Computed values

We ran SCAN on a neutral Ti vacancy in Hf3TiN4 (I4/mmm) (32-atom cell, from the pure elements) (remark: doubtful: it includes the strain energy of another functional's geometry) and found that its formation energy is 1.6 eV.